DFT results

| Compound | Symmetry | Case | Method | Remark | Result |
|---|---|---|---|---|---|
| amorphous indium-zinc oxide (1:5 In:Zn) | - | Zn atom (neighbours O at 1.96, 2.02 and 2.03 Å; H at 1.66 Å; nearest metal Zn at 2.83 Å; 1.66 Å from the defect) at an O vacancy holding one H (charge +1; as H on metal; the missing O was bonded to 4 Zn; nearest metals Zn at 2.0 Å, Zn at 2.1 Å, Zn at 2.2 Å, Zn at 2.6 Å and Zn at 3.6 Å) | LAK ΔSCF on r2SCAN geometries | not checked against measurements; a learned potential made the glass; includes a lasting rearrangement of the glass; without the cell's charged background, about 0.2 eV higher per unit of positive charge | Zn 2p chemical shift in binding energy, referenced to the average of all Zn sites in the defect-free film 0.31 eV |
| hcp-Ru STGB (10-13)[1-210] with Ti solute | - | 0.67 nm² per solute atom | GGA-PBEsol | only its sign in r2SCAN was checked against measurements | effect of solute on work of separation, per solute atom, Rice-Wang (positive = cohesion-enhancing, negative = embrittling), ground-state solute site on either fracture surface -0.26 eV |
| amorphous InGaZnO4 cooled from the melt at 3 K/ps | - | O atom (bonded to 1 In, 1 Ga and 1 Zn; to 1 In, 1 Ga and 2 Zn without the defect; 2.41 Å from the defect) at an O vacancy holding one H (charge -1; as H on metal; the missing O was bonded to 1 In, 1 Ga and 2 Zn; nearest metals Ga at 1.7 Å, Zn at 1.9 Å, In at 2.4 Å, Zn at 2.5 Å and Ga at 3.5 Å) | r²SCAN | not checked against measurements; a learned potential made the glass; it may ionize in a larger cell; metals trap two of the electrons, and in HSE06 such forms are almost never as stable as charge +1; without the cell's charged background, about 0.2 eV higher per unit of positive charge; with the core hole its sign may differ | initial-state contribution to the O 1s binding energy shift from the average over O atoms in the defect-free film -0.78 eV; initial-state oxygen 1s core-electron binding energy minus that of the same atom without the defect 0.13 eV |
| an antiparallel bilayer of SnS2 in AbC CbA stacking | - | under a vertical pressure of 1 GPa, sites lettered from the bottom, anions in capitals | DFT-LDA | not checked against measurements | relative enthalpy H_rel (reference: AbC AcB stacking) 138.53 meV per unit cell; perpendicular distance between facing atomic planes of neighbouring layers 3.457 Å |
| O in place of one Nb atom 3.3 Å below the Si-terminated NbSi2(10-12) surface | - | O relaxes off the site | rev-vdW-DF2 | this method missed its lab check on pure metals | O-for-Nb substitutional energy with μ(O) = E(H2O, gas) − E(H2, gas) and μ(Nb) = E(solid Nb) per atom 3.58 eV; E_segr from a like site at 4.1 Å depth to this site (negative if exothermic) -0.43 eV |
| Cu | Fm-3m | solute Pb on the (100) surface, unreconstructed, with the step along [011], on the vicinal (9 -1 1) surface with terraces 11.4 Å wide, one Pb per 7.6 Å of step, with Pb as an adatom on the terrace | GGA-PBEsol | converged only to about 0.04 eV | ΔΦ relative to the clean surface -0.26 eV |
| La/Ga co-doped CaTiO3 perovskite (4 La replacing Ca and 4 Ga replacing Ti per 8 f.u.) | - | one quasi-random realization, no residual stress | GGA-PBEsol | not checked against measurements; the perovskite cell's tilts and polarity may come from its cation order | formation energy relative to 0.5 perovskite CaTiO3 + 0.5 perovskite LaGaO3 23.5 meV per formula unit |
| the gas-phase insertion RhCl(PF3)2 + SiH2 → Rh(SiH2Cl)(PF3)2 | - | - | ωB97M-V//ωB97X-D3(BJ) | - | Eckart tunneling coefficient of the highest-lying transition state at 100 °C 1; Eckart tunneling coefficient of the highest-lying transition state at 200 °C 1; Eckart tunneling coefficient of the highest-lying transition state at 300 °C 1; Eckart tunneling coefficient of the highest-lying transition state at 400 °C 1 |
| O at the coincidence interface of Cu(111) with Ta-terminated trigonal Ta2N(0001) | - | one solute atom per 0.72 nm², matched at 13:9 surface cells, rotated by 13.9°, Ta2N strained by -1.2% and -1.2% | RPBE | not checked against measurements; an idealized interface, with no sites tried inside the Ta2N | solute binding energy at the most stable site relative to an interstitial site in bulk Cu, negative if bound -2.52 eV |
| Al2O3/As-terminated In0.5Ga0.5As(001) | - | As atom (bonded to 1 Ga at 2.47 Å, 1 As at 2.49 Å and 1 In at 2.65 Å; 2.3 Å from the defect's centre; 1.0 Å into the In0.5Ga0.5As from the interface) at a regular As-As bond with added H (charge +1; 1.4 Å into the In0.5Ga0.5As from the interface) in a stack | HSE06 ΔSCF | atoms' shifts narrowly missed their lab check; one small model of the interface; the alloy is an ordered stand-in | As 3d binding energy shift with respect to the same atom without the defect 0.13 eV |
| decomposition of adsorbed CH3CH2CH2 to adsorbed CH3CH2CH and adsorbed H on the silicon-terminated (10-11) face of hexagonal MoSi2 | - | - | rev-vdW-DF2 | - | stretched C-H bond length in the TS geometry (bond breaking) 1.67 Å; magnitude of the TS imaginary frequency with the slab atoms held fixed 906 cm⁻¹; net Bader charge of the adsorbate at the transition state -1.00 e; ZPE difference between transition state and initial state -0.16 eV |
| wurtzite ZnO with 8.33% Li on the cation sublattice compensated by V_O on 4.17% of O sites | - | zero stress, one Zn44Li4O46 special quasirandom structure (SQS) | DFT-LDA | the same calculation in HSE06 missed its lab check | computed E_gap (counting any defect levels) 0.8 eV |
| isolated neutral Pt–Hg diatomic system | - | for the lowest-energy unrestricted determinant found | scalar-relativistic CCSD(T) | unlike r2SCAN's | net number of unpaired electrons at 0.45 Å 2 |
| AlN(10-10), with one OH on each top Al and one H on each top N | - | etch step *Al + *OH + HBr(g) → *Al-Br + H2O(g) (HBr turning OH into H2O), 0.93 nm² cell | r2SCAN+rVV10 | the saddle covers only a later part of the step; the surface is metastable, as it has a lower form; so low a frequency is only rough | TS imag. freq. (lower limit) 122 cm⁻¹ |
| O_3≡Si• defect near the SiO2/Si(001) interface (model 3) | - | 3.6 angstroms inside the SiO2 (amorphous) from interface 2 | HSE | one site in one model; one charge is only metastable; this method missed its lab check | (0/-1) charge transition level above the Si VBM 1.86 eV; depth of the (0/-1) transition level below the Si conduction band edge -0.73 eV; Et − Ev (0/-1), a-SiO2 5.78 eV; EC − Et (0/-1, a-SiO2) 1.69 eV |
| uncovered (111) face of rhodium | - | C atom (in C4H10AlO; bonded to H, O and 2 C) of reacted AlMe2(OiPr) (split into C4H10AlO (on Rh) and CH3 (on Rh)), adsorption density 1.01 nm⁻² | RPBE ΔSCF on r2SCAN+rVV10 geometries | its lab check passed, but had no case like this; other products may be lower | C 1s binding energy (referenced to the Fermi level, calibrated to one measured line) 286.14 eV |
| gas-phase bond cleavage in NbO2Br⁻ yielding NbO2 + Br⁻ | - | - | ωB97M-V//ωB97X-D3(BJ) | not checked against measurements | dissociation energy at 0 K 3.33 eV |
| Al(iPr-amd)(C2H5) adsorbed on Al-terminated θ-CuAl2(001) | - | iPr-amd: N,N'-diisopropylacetamidinate | rev-vdW-DF2 | this method missed its lab check | E_f (vs. Al(s), CH4(g), NH3(g), H2(g)) 5.76 eV |
| gallium monoarsenide | - | point defect Ru_Ga, q = +1, defect density 1×10²⁰ cm⁻³, without phonon-carrier scattering | HSE06 (partly with r2SCAN force constants) + T-matrix and Boltzmann transport | the same calculation in r2SCAN missed its lab check on dopants that give free carriers; from a small supercell, whose images affect the defect strongly | average defect scattering rate of 0.5 THz phonons from mass contrast alone 0.0022 ns⁻¹; average defect scattering rate of 1 THz phonons from mass contrast alone 0.046 ns⁻¹; average defect scattering rate of 1.5 THz phonons from mass contrast alone 0.42 ns⁻¹; average defect scattering rate of 2 THz phonons from mass contrast alone 4.4 ns⁻¹; average defect scattering rate of 3 THz phonons from mass contrast alone 5.6 ns⁻¹; average defect scattering rate of 4 THz phonons from mass contrast alone 0.99 ns⁻¹ |
| aqueous cleavage of the Sb-O bond of Sb(OH)2-OSb(OH)2 (a cluster model of the native oxide of a III-V compound of Sb) by F⁻ | - | with 3 extra explicit water molecules and 1 M etchant, via an associative route | LC-ωPBE-D3(BJ)/SMD//B3LYP-D4 | this method missed its lab check; no saddle was found, so a constrained structure stands in for it; in ωB97M-V/SMD it lies below a neighboring minimum, so is no barrier from that side | relative Gibbs energy of TS4 (Sb-O bond breaking, 25 °C, separated reactants set to zero) 54.4 kJ mol⁻¹ |
| columbium | - | point defect Pd_Nb | GGA-PBEsol | this method missed its lab check | principal value of the isotropic elastic dipole tensor, P (positive = expansive) -4.3 eV |
| Zn/Si co-doped zinc-blende AlN (25% Zn and 25% Si, as fractions of cation sites) | - | zero stress, one Al24Zn12Si12N48 special quasirandom structure (SQS) | r2SCAN+rVV10 | - | effective coordination of Al atoms 3.9; average bond length of Al 1.879 Å; effective coordination of Si atoms 3.9; average bond length of Si 1.764 Å; effective coordination of Zn atoms 3.9; average bond length of Zn 1.999 Å |
| SiH2CH3* on ScSi(010) (Sc/Si termination, cell with c < a < b) | - | - | rev-vdW-DF2 | the program warned about an electronic state | d(Si_ads–Sc_surf), shortest 2.83 Å; d(H_ads–Sc_surf), shortest 2.08 Å; C–H bond distance in the adsorbate 1.10 Å; C–Si bond distance in the adsorbate 1.91 Å; longest Si-H bond length in the adsorbate 1.58 Å |
| Ba3Pt4Al4 | Cmcm | r2SCAN structure, axes b < a < c | GGA-PBEsol | - | average carrier speed at the Fermi level 3.66 ×10⁵ m/s |